Computed values

MGGAC predicts that Al5CuPt4 (P4/mmm, no. 123) has a calculated band gap of 0.00 eV. r2SCAN meta-GGA predicts that MnCdTe2 (Cm, no. 8) has a mean electron effective mass of 0.18 electron masses. DD-r2SCANH gives NbTaRb2O6 (Imm2, no. 44) (fixed K2TaNbO6 cell) a calculated band gap of 3.96 eV. PBEsol+D3(BJ) gives Cs2CdPbO4 (P1) (remark: doubtful: it includes the strain energy of another functional's geometry) an energy relative to the P2/m order of 9.316 meV/atom.